tetragonal bismuth aluminum telluride BiAl2Te4 (space group P4/nnc) | DFT (r2SCAN) | computed band gap 1.91 eV
rhombohedral cesium platinum hafnium telluride Cs2Pt3HfTe6 (space group R-3m) | hybrid DFT (HSE06) | computed least direct gap 1.39 eV
triclinic gallium selenide GaSe3 (space group P-1), temperature: 300 | derived from AMSET without the carriers' screening of phonons (r2SCAN's bands fitted to HSE06's, with spin-orbit coupling), and from the phonons' Boltzmann equation (r2SCAN+rVV10) | peak figure of merit with holes at 900 K for the lattice scaled from 300 K 0.55
ScGaO3 (space group P63cm), temperature: 300 | DFT (r2SCAN) | lattice thermal conductivity along c at 300 K by the Boltzmann equation in r2SCAN 13.25 W/(m K)
YCu2O4 (space group C2/c) | Boltzmann equation in the hybrid HSE06 | share of the lattice thermal conductivity that is tunnelling between modes at 300 K by the Boltzmann equation in HSE06 2.00 % | mean width of the phonons, as a share of their frequency, at 300 K by the Boltzmann equation in HSE06 1.00 %
SbAsTe3 (space group Pnma) | hybrid DFT (HSE06) | computed least direct gap 0.91 eV
orthorhombic YIrSeS2 (space group Pnma) | QSGW with the vertex | band gap by QSGW with the vertex 1.90 eV | least direct gap by QSGW with the vertex 1.99 eV
rhombohedral NbTeI (space group R3m) | DFT (r2SCAN) | electronic permittivity by r2SCAN 13.06
Be4HfN4 (space group I4/m) | DFT (r2SCAN) | electrons' distance to the next band at their edge 3.34 eV | holes' least distance to the next band, among the states near their edge 0.00 eV | hole mass in the lightest direction 0.89 mₑ | hole mass in the heaviest direction 1.29 mₑ | distance from the holes' edge to the other spin's 0.00 eV | holes' distance to the next band at their edge 0.00 eV
Ba7O6 (space group P-3m1) | r2SCAN+rVV10 | computed band gap 0.00 eV
LiIn2PTeS (space group Imm2), temperature: 300 | Boltzmann equation in PET-MAD, on a structure that the potential relaxed and DFT didn't | mean lattice thermal conductivity at 300 K by the Boltzmann equation in a learned potential 12.31 W/(m K) | lattice thermal conductivity in its best direction at 300 K by the Boltzmann equation in a learned potential 16.48 W/(m K) | lattice thermal conductivity in its worst direction at 300 K by the Boltzmann equation in a learned potential 5.09 W/(m K) | ratio of the best direction's lattice thermal conductivity to the worst's at 300 K by the Boltzmann equation in a learned potential 3.23 | mean lattice thermal conductivity with one isotope of each element at 300 K by the Boltzmann equation in a learned potential 12.65 W/(m K) | mean width of the phonons, as a share of their frequency, at 300 K by the Boltzmann equation in a learned potential 0.91 %
monoclinic BiZn(OH)Te2·3H2O (space group Cm) | HSE06 with spin-orbit coupling | excess of the least direct gap over the band gap with spin-orbit coupling in HSE06 0.13 eV | valley splitting of the valence edge in HSE06 0.000 meV | share of Rashba's pattern in the conduction edge's spins in HSE06 99 %
cubic magnesium zirconium carbide MgZr3C (space group Pm-3m) | DFT (r2SCAN) | energy of formation -0.41 eV per atom
monoclinic ThOs4As10P2 (space group C2/m) | DFT (PBEsol) | shear modulus 103 GPa | Young's modulus 254 GPa
rhombohedral LaFe6Ni2TlSb24 (space group R-3) | DFT (r2SCAN) | electronic permittivity by r2SCAN 32.94
tetragonal intermetallic La6MgIn (space group P4/mmm) | DFT (r2SCAN) | computed band gap 0.00 eV